bare, unpassivated (001) surface of the monoclinic polymorph of HfO₂, F atom (in F4Mo; bonded to Mo; F-Mo 1.80 Å) of reacted MoF6 (split into F4Mo (on Hf and O) and 2 × F (on Hf)), adsorbed at an areal density of 0.95/nm² by r2SCAN on r2SCAN+rVV10 geometries (remark: the surface is metastable, as it has a lower form; other products may be lower; less sure, as electrons probably drifted into a level that the hole pulls down) → F Bader charge (core-hole state, incl. hole charge) 0.08 e, Bader electron gain ΔN of the adsorbate in response to core ionization (overestimates the transferred charge) 0.44
wurtzite GaN [P63mc], Fe on Ga's site next to S on N's site, charge 0, spin 2, about Cs symmetry, nucleus: Fe with 3 N at 1.97 to 2.05 Å and 1 S at 2.29 Å, part of the defect and with the most spin by r2SCAN on HSE06 geometries (remark: transition-metal guests' couplings missed their lab check; the orbital term is left out, and may be large) → isotropic hyperfine constant a of iron-57 -4.62 MHz, axial component T of the ⁵⁷Fe hyperfine tensor (A∥ = a_iso + 2T) 5.10 MHz
decomposition of surface-bound C₂H₂ to 2 surface-bound CH fragments on cobalt/silicon-terminated CoSi₂(110) by RPBE//rev-vdW-DF2 (remark: not checked against measurements) → reaction energy relative to isolated adsorbed species, without coadsorbate interactions 0.19 eV
amorphous multicomponent oxide with In, Ga and Zn cations in a mole ratio of 2:1:3, O atom (bonded to 3 In and 1 Zn; 2.68 Å from the defect) at interstitial H (charge +1; as a hydroxyl; nearest metals Ga at 2.5 Å, In at 2.5 Å, Ga at 2.8 Å, Zn at 2.9 Å and In at 2.9 Å) by r2SCAN meta-GGA (remark: not checked against measurements; a learned potential made the glass; without the cell's charged background, about 0.2 eV higher per unit of positive charge; with the core hole its sign may differ) → initial-state contribution to the O 1s binding energy shift from the average over O atoms in the defect-free film 0.42 eV, ΔEB(O 1s, initial state) with respect to the same site in the defect-free cell 0.34 eV
amorphous Ga-Zn-O with Ga:Zn = 5:1, Ga atom (bonded to 5 O at 1.83 to 2.25 Å), pristine structure from quench run 4 by HSE06 on r2SCAN geometries (remark: such values missed their lab check; a learned potential made the glass) → NQCC C_Q for Ga-71 25.3 MHz
4H-SiC, complex of a N-for-C substitution and the N interstitial, 4H polytype, charge +1, Cs symmetry, local vibrational mode: the highest of 5, mainly a stretch of C-N by HSE06 at r2SCAN's lattice → ν_harm 1343 cm⁻¹
amorphous multicomponent oxide with In, Ga and Zn cations in a mole ratio of 3:2:1, In atom (bonded to 6 O at 2.09 to 2.44 Å), pristine structure from quench run 4 by r2SCAN meta-GGA (remark: such values missed their lab check, which had only other elements; a learned potential made the glass) → indium-115 quadrupolar coupling C_Q -183 MHz, ηQ 0.66
amorphous multicomponent oxide with In, Ga and Zn cations in a mole ratio of 3:1:1, In atom (neighbours O at 2.07, 2.08 and 2.09 Å; H at 1.71 Å; nearest metal Zn at 3.05 Å; 1.71 Å from the defect) at an O vacancy holding one H (charge -1; as H on metal; the missing O was bonded to 3 In and 1 Ga; nearest metals Ga at 1.6 Å, In at 1.8 Å, In at 2.3 Å, In at 2.7 Å and In at 3.4 Å) by LAK on r2SCAN geometries (remark: such values missed their lab check, which had only other elements; a learned potential made the glass; metals trap two of the electrons, and in HSE06 such forms are almost never as stable as charge +1) → indium-115 quadrupolar coupling C_Q -277 MHz, ηQ 0.19
amorphous Ga-Zn oxide (Ga:Zn = 2:1), O atom (bonded to 3 Ga at 1.86 to 1.92 Å), defect-free, quenched sample 8 by HSE06 on r2SCAN geometries (remark: such values missed their lab check; a learned potential made the glass) → oxygen-17 quadrupolar coupling C_Q 6.46 MHz
InAs [F-43m], in compression along [100], other stresses relaxed by DFT (PBEsol) → compressive true stress σ_true at 12% compressive strain 3.88 GPa, compressive true stress σ_true at 14% compressive strain 4.23 GPa, compressive true stress σ_true at 16% compressive strain 4.46 GPa, compressive true stress σ_true at 18% compressive strain 4.59 GPa, compressive true stress σ_true at 20% compressive strain 4.63 GPa, compressive true stress σ_true at 22% compressive strain 4.54 GPa
C [Fd-3m], Ni on C's site, charge +1, spin 1/2, about C2v symmetry, nucleus: C with 4 C at 1.53 to 1.55 Å, 3.84 Å from the atom with the most spin, mean of 4 alike by HSE06 hybrid DFT → isotropic ¹³C hyperfine coupling constant 12.5 MHz, b(¹³C) (where A∥ = a + 2b) 2.26 MHz, spin density integrated over the atom's Voronoi cell 0.016 electrons, site-projected net spin of s character (PAW sphere) 0.002 electrons, p-projected spin magnetization within the atom's PAW sphere 0.011 electrons
hexagonal TiB₂ [P6/mmm, hexagonal], Ga interstitial by optB86b-vdW on r2SCAN geometries (remark: not checked against measurements; may not be converged with the cell's size; it pushes an atom of B off its site) → Ga defect formation energy (reference: elemental bulk Ga) 9.11 eV